First-principles data

At the r2SCAN+rVV10 level, fluorite-type CaF2(110) with a Rh(111) overlayer shows an interface distance d_int of 2.48 Å.
According to r2SCAN+rVV10, lithium niobate-type LiNbO3(11−20) with a Cu(111) overlayer has an interface distance d_int of 1.79 Å.